Simulation summary

## Cu$_{6}$OF$_{11}$ (P1, No. 1)
r2SCAN shifted to the HSE06 gap results
calculated absorption onset relative to the band gap: 0.05 eV
direct absorption edge (α = 10 μm⁻¹): 2.26 eV
coefficient of direct absorption for 589 nm light: 1.6 per μm
theoretical maximum power conversion efficiency of a 0.5 μm thick solar cell from direct absorption: 19.9 %

## Fr$_{4}$CdBi$_{2}$ (R$\bar{3}$m, No. 166)
r2SCAN shifted to the HSE06 gap+SOC results
calculated absorption onset relative to the band gap: 0.63 eV
direct absorption edge (α = 10 μm⁻¹): 1.60 eV
coefficient of direct absorption for 589 nm light: 22 per μm
theoretical maximum power conversion efficiency of a 0.5 μm thick solar cell from direct absorption: 6.9 %

## Ag2 Na2 Se4 U1 (No. 12)
r2SCAN shifted to the HSE06 gap results
calculated absorption onset relative to the band gap: 0.46 eV
direct absorption edge (α = 10 μm⁻¹): 2.90 eV
coefficient of direct absorption for 589 nm light: 0.31 per μm
theoretical maximum power conversion efficiency of a 0.5 μm thick solar cell from direct absorption: 14.5 %

## K$_{5}$RhO$_{4}$F$_{2}$ (Amm2, No. 38)
r2SCAN shifted to the HSE06 gap results
calculated absorption onset relative to the band gap: 0.05 eV
direct absorption edge (α = 10 μm⁻¹): 2.66 eV
coefficient of direct absorption for 589 nm light: 0.00 per μm
theoretical maximum power conversion efficiency of a 0.5 μm thick solar cell from direct absorption: 8.9 %

## C$_{18}$H$_{14}$BrNO$_{2}$ (P$\bar{1}$, No. 2)
r2SCAN+rVV10 shifted to the HSE06 gap results
calculated absorption onset relative to the band gap: 0.03 eV
direct absorption edge (α = 10 μm⁻¹): 3.16 eV
coefficient of direct absorption for 589 nm light: 0.00 per μm
theoretical maximum power conversion efficiency of a 0.5 μm thick solar cell from direct absorption: 4.1 %

## LiSrGdS$_{3}$ (C2/m, No. 12)
r2SCAN shifted to the HSE06 gap results
calculated absorption onset relative to the band gap: 0.47 eV
direct absorption edge (α = 10 μm⁻¹): 3.67 eV
coefficient of direct absorption for 589 nm light: 0.00 per μm
theoretical maximum power conversion efficiency of a 0.5 μm thick solar cell from direct absorption: 3.8 %

## TlHg$_{2}$PdF$_{8}$ (P$\bar{1}$, No. 2)
r2SCAN shifted to the HSE06 gap results
calculated absorption onset relative to the band gap: 0.22 eV
direct absorption edge (α = 10 μm⁻¹): 4.00 eV
coefficient of direct absorption for 589 nm light: 0.00 per μm
theoretical maximum power conversion efficiency of a 0.5 μm thick solar cell from direct absorption: 10.5 %

## La$_{2}$SnS$_{5}$ (Pbam, No. 55)
r2SCAN shifted to the HSE06 gap results
calculated absorption onset relative to the band gap: 0.18 eV
direct absorption edge (α = 10 μm⁻¹): 2.37 eV
coefficient of direct absorption for 589 nm light: 7.5 per μm
theoretical maximum power conversion efficiency of a 0.5 μm thick solar cell from direct absorption: 16.0 %

## RbK2UTe4 (P2/m)
r2SCAN+rVV10 shifted to the HSE06 gap results
calculated absorption onset relative to the band gap: 0.14 eV
direct absorption edge (α = 10 μm⁻¹): 1.66 eV
coefficient of direct absorption for 589 nm light: 18 per μm
theoretical maximum power conversion efficiency of a 0.5 μm thick solar cell from direct absorption: 27.5 %

## SnO (Pca21)
r2SCAN+rVV10 shifted to the HSE06 gap results
calculated absorption onset relative to the band gap: 0.51 eV
direct absorption edge (α = 10 μm⁻¹): 3.42 eV
coefficient of direct absorption for 589 nm light: 0.00 per μm
theoretical maximum power conversion efficiency of a 0.5 μm thick solar cell from direct absorption: 5.7 %

## Mg$_{2}$SnSiAs$_{4}$ (I$\bar{4}$, No. 82)
r2SCAN+rVV10 shifted to the HSE06 gap results
calculated absorption onset relative to the band gap: 0.10 eV
direct absorption edge (α = 10 μm⁻¹): 2.56 eV
coefficient of direct absorption for 589 nm light: 2.4 per μm
theoretical maximum power conversion efficiency of a 0.5 μm thick solar cell from direct absorption: 22.0 %

## Cm$_{5}$Nb$_{2}$O$_{12}$ (C2/m, No. 12)
r2SCAN shifted to the HSE06 gap results
calculated absorption onset relative to the band gap: 0.22 eV
direct absorption edge (α = 10 μm⁻¹): 1.91 eV
coefficient of direct absorption for 589 nm light: 0.14 per μm
theoretical maximum power conversion efficiency of a 0.5 μm thick solar cell from direct absorption: 11.5 %

## Y$_{7}$CoCl$_{12}$ (R$\bar{3}$, No. 148)
r2SCAN+rVV10 shifted to the HSE06 gap results
calculated absorption onset relative to the band gap: 0.03 eV
direct absorption edge (α = 10 μm⁻¹): 1.03 eV
coefficient of direct absorption for 589 nm light: 19 per μm
theoretical maximum power conversion efficiency of a 0.5 μm thick solar cell from direct absorption: 24.1 %

## NaAgFeBr$_{5}$ (C2/c, No. 15)
r2SCAN+U+rVV10 shifted to the HSE06 gap results
calculated absorption onset relative to the band gap: 0.01 eV
direct absorption edge (α = 10 μm⁻¹): 1.66 eV
coefficient of direct absorption for 589 nm light: 9.5 per μm
theoretical maximum power conversion efficiency of a 0.5 μm thick solar cell from direct absorption: 30.0 %

## Ag2CdZn3Ga2S8 (P1)
r2SCAN shifted to the HSE06 gap results
calculated absorption onset relative to the band gap: 0.07 eV
direct absorption edge (α = 10 μm⁻¹): 4.11 eV
coefficient of direct absorption for 589 nm light: 0.00 per μm
theoretical maximum power conversion efficiency of a 0.5 μm thick solar cell from direct absorption: 8.1 %

## KTl$_{3}$U$_{2}$Te$_{6}$ (C2/m, No. 12)
r2SCAN+rVV10 shifted to the HSE06 gap results
calculated absorption onset relative to the band gap: 0.19 eV
direct absorption edge (α = 10 μm⁻¹): 1.86 eV
coefficient of direct absorption for 589 nm light: 20 per μm
theoretical maximum power conversion efficiency of a 0.5 μm thick solar cell from direct absorption: 27.0 %

## Rb2NaTiBr6 (C2/m)
r2SCAN+U+rVV10 shifted to the HSE06 gap results
calculated absorption onset relative to the band gap: 0.30 eV
direct absorption edge (α = 10 μm⁻¹): 3.95 eV
coefficient of direct absorption for 589 nm light: 0.00 per μm
theoretical maximum power conversion efficiency of a 0.5 μm thick solar cell from direct absorption: 2.1 %

## TlBiGeS$_{3}$ (P2$_{1}$/m, No. 11)
r2SCAN+rVV10 shifted to the HSE06 gap results
calculated absorption onset relative to the band gap: 0.49 eV
direct absorption edge (α = 10 μm⁻¹): 1.84 eV
coefficient of direct absorption for 589 nm light: 8.5 per μm
theoretical maximum power conversion efficiency of a 0.5 μm thick solar cell from direct absorption: 18.8 %

## MnSb$_{4}$S$_{7}$ (C2/m, No. 12)
r2SCAN+rVV10 shifted to the HSE06 gap results
calculated absorption onset relative to the band gap: 0.12 eV
direct absorption edge (α = 10 μm⁻¹): 1.66 eV
coefficient of direct absorption for 589 nm light: 26 per μm
theoretical maximum power conversion efficiency of a 0.5 μm thick solar cell from direct absorption: 30.3 %

## Tl$_{2}$CrS$_{3}$ (C2/c, No. 15)
r2SCAN+rVV10 shifted to the HSE06 gap results
calculated absorption onset relative to the band gap: 0.29 eV
direct absorption edge (α = 10 μm⁻¹): 1.46 eV
coefficient of direct absorption for 589 nm light: 24 per μm
theoretical maximum power conversion efficiency of a 0.5 μm thick solar cell from direct absorption: 19.2 %

## La$_{2}$BiH$_{3}$ (C2/m, No. 12)
r2SCAN shifted to the HSE06 gap results
calculated absorption onset relative to the band gap: 0.24 eV
direct absorption edge (α = 10 μm⁻¹): 1.42 eV
coefficient of direct absorption for 589 nm light: 34 per μm
theoretical maximum power conversion efficiency of a 0.5 μm thick solar cell from direct absorption: 23.6 %

## Sr17Ge6N14 (P-1)
r2SCAN shifted to the HSE06 gap results
calculated absorption onset relative to the band gap: 0.38 eV
direct absorption edge (α = 10 μm⁻¹): 1.55 eV
coefficient of direct absorption for 589 nm light: 22 per μm
theoretical maximum power conversion efficiency of a 0.5 μm thick solar cell from direct absorption: 13.8 %

## Au$_{2}$F$_{5}$ (P$\bar{1}$, No. 2)
r2SCAN shifted to the HSE06 gap results
calculated absorption onset relative to the band gap: 0.14 eV
direct absorption edge (α = 10 μm⁻¹): 1.95 eV
coefficient of direct absorption for 589 nm light: 18 per μm
theoretical maximum power conversion efficiency of a 0.5 μm thick solar cell from direct absorption: 24.6 %

## Cr$_{2}$GeVS$_{6}$ (R3, No. 146)
r2SCAN shifted to the HSE06 gap results
calculated absorption onset relative to the band gap: 0.10 eV
direct absorption edge (α = 10 μm⁻¹): 1.34 eV
coefficient of direct absorption for 589 nm light: 25 per μm
theoretical maximum power conversion efficiency of a 0.5 μm thick solar cell from direct absorption: 28.9 %